Crystal, Case, Functional, Remark, Lowest-energy charge state with the Fermi level at the Si0.25Ge0.75 valence band edge [e], "Favored charge state under n-type-limit conditions, E_F = E_C of Si0.25Ge0.75 [e]"
interstitial H near the interface of SiO2 on relaxed Si0.25Ge0.75(001), "depth of 2.8 Å in amorphous SiO2 from interface 2, 1 Ge neighbor(s) in charge state +1, 1 H neighbor(s) in charge state -1", HSE06, one site in one model; shallow levels aren't counted; the defect moves or rebonds away from this site; its depth differs with its charge, 1, -1